DFT results

Q: What does RPBE on rescaled PBEsol geometries give for a free-standing 2.98 nm thick (10-10) film of Co (P63/mmc) (28 atomic layers, both faces Co-terminated and cut 0.71 Å above the next layer) (remark: a lower magnetic state may have been missed)?
A: The largest atomic moment, m<sub>max</sub> is 1.82 Bohr magnetons, the algebraically smallest magnetic moment on any atom (largest moment defined as positive) is 1.65 Bohr magnetons and the net total of the atom-resolved magnetic moments (28-atom cell) is 46.84 Bohr magnetons.